Simulation summary

- Zr2Ti2GeSi (P4mm), +1% biaxial strain in the (001) plane: GGA-PBEsol (remark: without LO-TO splitting) ω$_{max}$(Γ) 344 1/cm
- trigonal SnGeHfO$_{6}$ (P312): revPBE0 lowest optical phonon frequency at Γ (imaginary shown as negative) 81.90 1/cm
- trigonal Ca$_{2}$MnO$_{3}$ (P$\bar{3}$m1): r2SCAN+rVV10 (remark: doubtful) orientationally averaged effective hole mass (harmonic average) 1.543 m_e
- Ti3Au (P4/mmm), -1% biaxial strain in the (001) plane: r²SCAN (remark: without LO-TO splitting) ω$_{max}$(Γ) 268 1/cm
- monoclinic La$_{3}$Y$_{3}$InGa$_{2}$Ge$_{3}$ (C2): MACE-MPA-0 (machine-learned potential) heat of formation -0.7 eV atom⁻¹
- Rh2IrSb (I4/mmm), on the lattice of Rh2CoSb: SevenNet-l3i5 (machine-learned potential) (remark: without LO-TO splitting) ω$_{max}$(Γ) 174 1/cm
- monoclinic Ti$_{2}$Zr$_{4}$B$_{3}$C (C2): r2SCAN+SOC electronic density of states near the Fermi level (within about 0.2 eV) 0.501 states/eV per atom
- cubic Sc$_{2}$IrCo (Fm$\bar{3}$m): PET-OMat-S (machine-learned potential) heat of formation -0.7 eV atom⁻¹